DFT results

Task: estimate the PBEsol result for interstitial C next to a vacancy of Al in Al3V (I4/mmm) (vacancy on the 4d Al site, D022 structure) (remark: not checked against measurements).
Answer: ΔEf relative to the most stable C site (Al-rich limit set by E_f = 0 for a native defect) 1.73 eV, ΔEf relative to the most stable C site (V-rich limit set by E_f = 0 for a native defect) 0.98 eV and relative formation energy of C (most stable site = 0) at chemical potentials midway between the two limits 1.35 eV

Task: estimate the PBEsol result for the C_Pt-derived rearranged defect in Pt2Si (I4/mmm) (remark: not checked against measurements; a host atom left its site as it relaxed).
Answer: ΔEf relative to the most stable C site (Pt-rich limit set by E_f = 0 for a native defect) 1.80 eV, ΔEf relative to the most stable C site (Si-rich limit set by E_f = 0 for a native defect) 0.00 eV and relative formation energy of C (most stable site = 0) at chemical potentials midway between the two limits 0.00 eV